Simulation summary

Q: What does PBEsol give for BaSbO3 in C2/m?
A: The onset of strong absorption (10 per μm) is 1.594 eV, the reflectance at 589 nm is 29.73 %, the refractive index at 589 nm is 1.759, the extinction coefficient at 589 nm is 1.550, the refractive index at 193 nm is 2.296 and the extinction coefficient at 193 nm is 1.043.

Q: What does PBEsol give for fluorine at the carbon position (F_C) in MAX-phase CGaMo₂ (1 out of 8)?
A: The substitution energy is 1.00 eV.

Q: What does r²SCAN give for a neutral interstitial oxygen atom (Oᵢ) in monoclinic ordered SnS₀.₂Te₀.₈ in #12 (supercell size: 30 atoms, reference: pure elements) (remark: doubtful: the cells may differ in a second way, such as a distortion that only some of them made, so their differences needn't come from the stated change)?
A: The formation energy is -1.12 eV.

Q: What does HSE06 give for a neutral silver vacancy (V_Ag) in tetragonal Ag₂Pd₉Pt in #123 (24-site supercell)?
A: The density of states within about 0.4 eV of the Fermi level is 0.977 states/eV per atom.